Computed values

Formula & Space group & experiment & Theory & Result \\
\hline
Cu1 Ga1 O3 S1 Sr2 & P4/nmm, No. 129 & - & r2SCAN meta-GGA & magnetic moment per atom 0.00 μB/atom \\
Mg2 Pd1 Sr1 & Cmcm, No. 63 & - & r2SCAN meta-GGA & bulk modulus B 38 GPa \\
ordered Ge₀.₅Si₀.₅Se₂(1 0 0) slab & I4̄, No. 82 & - & r2SCAN meta-GGA & γ_surf 0.40 J m⁻² \\
Ge4 O9 Sr1(022̄1) slab & P321, No. 150 & - & r2SCAN meta-GGA & γ_surf 1.12 J m⁻² \\
Au1 Cu8 Hg4 Se8 Si3 Te8 & C2, No. 5 & - & r2SCAN+rVV10 & bulk modulus B 60 GPa \\
Ga4 Sb2 Sn1 Te1 & I4̄2m, No. 121 & - & DD-r2SCANH with spin-orbit coupling & calculated VBM–CBM gap 0.52 eV \\
Be3 Te4 Zn1 & P4̄3m, No. 215 & - & HSE06 hybrid DFT & calculated Eg (direct) 2.70 eV; calculated electronic band gap Eg with SOC included 2.39 eV \\
3R-NbS₂ & - & - & rev-vdW-DF2 & mean atomic volume 19.3 Å^3/atom \\
Ni1 Rh3 & I4/mmm, No. 139 & - & r2SCAN meta-GGA & mean atomic volume 13.1 Å^3/atom \\
ordered Cd₀.₂₅Zn₀.₇₅Se & P4̄3m, No. 215 & - & r2SCAN+rVV10 & donor level depth EC − ED (hydrogenic model) 18.4 meV; donor Bohr radius 40.9 Å; static permittivity εs in the screened Coulomb potential of a point charge 9.6 \\
O4 Rb4 Th1(0 0 1) slab & C2/m, No. 12 & - & r2SCAN meta-GGA & VBM depth below vacuum 1.52 eV \\
α-CaF₂ & - & formation enthalpy -1220 kJ/mol (298 K) & PBE0 & formation enthalpy -4.10 eV per atom \\
HfTi3CN3 & R3m & - & r2SCAN meta-GGA & calculated VBM–CBM gap 0.00 eV \\
ScGaN2 & P3m1 & - & r2SCAN meta-GGA & bulk modulus B 179 GPa \\
spinel CdAl₂O₄ & - & - & r2SCAN+rVV10 & bulk modulus B 199 GPa \\
Ba1 K1 S4 V1 & Pnma, No. 62 & - & G0W0 with spin-orbit coupling & calculated VBM–CBM gap 2.60 eV \\